Ge4SeS3, sheet by PBE → mean distance to the nearest neighbour 2.440 Å, height between the outermost atoms 2.522 Å, lattice constant a 7.539 Å, lattice constant b 8.691 Å, mean distance from Se to its 3 nearest neighbours 2.599 Å, mean distance from S to its 3 nearest neighbours 2.468 Å
SiTa2 (101) surface in I4/mcm, no. 140, 7.9 Å film by PBE → mean distance to the nearest neighbour 2.585 Å, distance between the film's outermost nuclei 6.290 Å, shortest distance between two atoms 2.500 Å
Pt3V (111) surface in Pm-3m, no. 221, 11.3 Å film by PBE → mean distance to the nearest neighbour 2.672 Å, distance between the film's outermost nuclei 9.050 Å, shortest distance between two atoms 2.599 Å
AuSe in C2/m, (010) surface, 3.7 Å film by LDA → mean distance to the nearest neighbour 2.417 Å, distance between the film's outermost nuclei 3.253 Å, shortest distance between two atoms 2.415 Å
MgCd4Se2Te3 in I-4m2, (100) surface, 9.0 Å film by PBEsol → mean distance to the nearest neighbour 2.670 Å, distance between the film's outermost nuclei 7.609 Å, shortest distance between two atoms 2.534 Å
NbRu2Al in Fm-3m, (110) surface, 6.6 Å film by PBE → mean distance to the nearest neighbour 2.609 Å, distance between the film's outermost nuclei 4.597 Å, shortest distance between two atoms 2.568 Å
InGaNAs, (11-20) film, about 8 Å thick (on the ordered crystal's own axes), with Sb for the outermost As by PBE → mean distance to the nearest neighbour 2.120 Å, height between the outermost atoms 7.380 Å, distance from a replaced site to the nearest atom of the rest of the film 2.615 Å
In5P3Sb2 in Imm2, (100) surface, 8.6 Å film by r²SCAN → mean distance to the nearest neighbour 2.594 Å, distance between the film's outermost nuclei 7.577 Å, shortest distance between two atoms 2.526 Å